Simulation summary

Within r2SCAN, MnFe5Ga2N8 [No. 111] is found to have a mean atomic volume of 11.1 Å^3/atom. Within r2SCAN, Ti2Mn2GaC3 [P63/mmc] is found to have a maximum local moment m_max of 2.11 μ_B, a Js of 0.00 T, an abs(P(EF)) of 0.00 % and a magnetic energy difference ΔE = E_other − EFM (lowest-energy other order) of -27 meV per magnetic atom. Li2C2O4·8H2O [No. 2] was studied in r2SCAN+rVV10, where its shear modulus G equals 15 GPa and its E equals 39 GPa. K3OsNb2O9 [No. 123] was studied in r2SCAN, where its net magnetisation per magnetic atom with non-collinear spins allowed equals 0.00 μ_B. Ca4TiO5 [No. 82] was studied in r2SCAN+U, where its crystal density equals 3.66 g/cm^3 and its signed distance to the hull of all other phases (positive above) equals 62 meV atom⁻¹. Within r2SCAN, Nb4BeSi (001) [No. 124] is found to have a vacuum work function of 4.67 eV. Within r2SCAN+U, Ba3Ni2O5 [No. 71] is found to have a crystal density of 6.44 g/cm^3 and a signed distance to the hull of all other phases (positive above) of 107 meV atom⁻¹. Zr2Ta2Mn3 [No. 156] was studied in r2SCAN, where its compression modulus equals 120 GPa. CuTiTeO5 [No. 14] was studied in r2SCAN+rVV10, where its net spin moment equals 0.00 μB/atom. Within G0W0 from r2SCAN (with r2SCAN's spin-orbit coupling added), Bi2Se3 [No. 167] is found to have a computed smallest direct gap from G0W0 with spin-orbit coupling of 0.71 eV and a computed ΔEg (direct minus fundamental, SOC-corrected G0W0) of 0.07 eV. Within r2SCAN, MgPd4Pt35 [No. 87] is found to have a compression modulus of 259 GPa. Be3WN4 [No. 31] was studied in the RPA on formation and cohesion (on r2SCAN's orbitals), where its RPA formation energy equals -0.87 eV/atom and its E_coh (RPA) equals 5.51 eV/atom.